Relaxed structures from a DFT study of these cases:
- Ir in place of one Ni atom 1.4 Å below the Al-terminated NiAl(100) surface
- Ir in place of one Ni atom 4.3 Å below the Al-terminated NiAl(100) surface

They can include metastable forms, forms that only their symmetry keeps from distorting, and reference structures, such as a clean host or a free molecule. Many lattices were held, and may come from another functional. Learned potentials proposed many of the starting structures, and made any amorphous part.

A slab (40 Al, 1 Ir and 31 Ni atoms), relaxed in rev-vdW-DF2 with the first 24 atoms held:
72
Lattice="8.1419 0 0 0 8.1419 0 0 0 25" pbc="T T F"
Al 2.035 0 5.5
Al 6.106 0 5.5
Al 0 2.035 5.5
Al 4.071 2.035 5.5
Al 2.035 4.071 5.5
Al 6.106 4.071 5.5
Al 0 6.106 5.5
Al 4.071 6.106 5.5
Ni 0 0 6.939
Ni 4.071 0 6.939
Ni 2.035 2.035 6.939
Ni 6.106 2.035 6.939
Ni 0 4.071 6.939
Ni 4.071 4.071 6.939
Ni 2.035 6.106 6.939
Ni 6.106 6.106 6.939
Al 2.035 0 8.379
Al 6.106 0 8.379
Al 0 2.035 8.379
Al 4.071 2.035 8.379
Al 2.035 4.071 8.379
Al 6.106 4.071 8.379
Al 0 6.106 8.379
Al 4.071 6.106 8.379
Ni 0 0 9.845
Ni 4.071 0 9.84
Ni 2.037 2.034 9.834
Ni 6.105 2.034 9.834
Ni 0 4.071 9.814
Ni 4.071 4.071 9.845
Ni 2.037 6.108 9.834
Ni 6.105 6.108 9.834
Al 2.033 0 11.261
Al 6.109 0 11.261
Al 0 2.037 11.254
Al 4.071 2.038 11.261
Al 2.034 4.071 11.254
Al 6.108 4.071 11.254
Al 0 6.105 11.254
Al 4.071 6.104 11.261
Ni 0 0 12.688
Ni 4.071 0 12.677
Ni 2.032 2.039 12.683
Ni 6.11 2.039 12.683
Ni 0 4.071 12.656
Ni 4.071 4.071 12.688
Ni 2.032 6.103 12.683
Ni 6.11 6.103 12.683
Al 2.052 0 14.135
Al 6.09 0 14.135
Al 4.071 2.018 14.136
Al 0 2.058 14.129
Al 2.014 4.071 14.129
Al 6.129 4.071 14.129
Al 0 6.084 14.129
Al 4.071 6.122 14.136
Ni 0 0 15.494
Ni 4.071 4.07 15.494
Ni 2.02 2.051 15.635
Ni 6.122 2.051 15.635
Ni 2.02 6.091 15.635
Ni 6.122 6.091 15.635
Ni 4.07 8.141 15.652
Ir 0 4.071 15.888
Al 2.04 0 16.998
Al 6.101 0 16.998
Al 4.071 2.03 16.998
Al 4.071 6.111 16.999
Al 0 1.873 17.065
Al 2.199 4.071 17.065
Al 5.944 4.071 17.065
Al 0 6.27 17.065

A slab (40 Al, 1 Ir and 31 Ni atoms), relaxed in rev-vdW-DF2 with the first 24 atoms held:
72
Lattice="8.1419 0 0 0 8.1419 0 0 0 25" pbc="T T F"
Al 2.035 0 5.5
Al 6.106 0 5.5
Al 0 2.035 5.5
Al 4.071 2.035 5.5
Al 2.035 4.071 5.5
Al 6.106 4.071 5.5
Al 0 6.106 5.5
Al 4.071 6.106 5.5
Ni 0 0 6.939
Ni 4.071 0 6.939
Ni 2.035 2.035 6.939
Ni 6.106 2.035 6.939
Ni 0 4.071 6.939
Ni 4.071 4.071 6.939
Ni 2.035 6.106 6.939
Ni 6.106 6.106 6.939
Al 2.035 0 8.379
Al 6.106 0 8.379
Al 0 2.035 8.379
Al 4.071 2.035 8.379
Al 2.035 4.071 8.379
Al 6.106 4.071 8.379
Al 0 6.106 8.379
Al 4.071 6.106 8.379
Ni 0 0 9.843
Ni 4.071 0 9.829
Ni 2.044 2.044 9.834
Ni 6.098 2.044 9.834
Ni 0 4.071 9.829
Ni 4.071 4.071 9.845
Ni 2.044 6.098 9.834
Ni 6.098 6.097 9.834
Al 2.073 0 11.241
Al 6.069 0 11.241
Al 0 2.073 11.241
Al 0 6.068 11.241
Al 4.071 2.039 11.277
Al 2.039 4.071 11.277
Al 6.103 4.071 11.277
Al 4.071 6.103 11.277
Ni 4.071 0 12.706
Ni 2.026 2.026 12.702
Ni 6.115 2.026 12.702
Ni 0 4.07 12.706
Ni 4.071 4.071 12.707
Ni 2.026 6.115 12.702
Ni 6.116 6.115 12.702
Ir 0 8.141 12.715
Al 2.083 0 14.199
Al 6.059 -0.001 14.198
Al 4.071 2.036 14.161
Al 0 2.082 14.198
Al 2.037 4.07 14.161
Al 6.105 4.07 14.161
Al 0 6.058 14.199
Al 4.071 6.105 14.161
Ni 8.141 8.141 15.607
Ni 4.07 0 15.707
Ni 2.043 2.043 15.679
Ni 6.098 2.042 15.68
Ni 0.001 4.07 15.707
Ni 4.072 4.071 15.656
Ni 2.044 6.098 15.679
Ni 6.099 6.097 15.68
Al 2.008 0 17.043
Al 0 2.007 17.043
Al 4.07 2.036 17.039
Al 2.037 4.07 17.039
Al 6.106 4.07 17.039
Al 0 6.133 17.043
Al 4.071 6.105 17.039
Al 6.133 8.141 17.043
